crystal  case  theory  remark  Arrhenius activation energy of the reaction from the adsorbed state at 250 °C [eV]  log10(k/s⁻¹) from the adsorbed state at 250 °C  log kb (base 10, backward reaction, s⁻¹) at 250 °C  log10 of the reaction probability per surface collision at 250 °C
a-SiO₂ with an OH site density of 4.1 sites/nm²  reaction O-H* + Hf(OiPr)4 → O-Hf(OiPr)3* + iPrOH (Hf(OiPr)4 = tetraisopropoxohafnium) at a full inhibitor layer of acetic acid (bound by AcOH + OH* → C2H3O2* + H2O; 3.4 per nm²), less one molecule per cell,, 1.45 nm² supercell, gas pressure 10 Pa  transition-state theory on optB88-vdW//r2SCAN+rVV10  not checked against measurements; an unconfirmed saddle; one patch of a glass that a learned potential made; the slab has a lower form; with estimated vibrations  0.58  7.5  6.5  0.0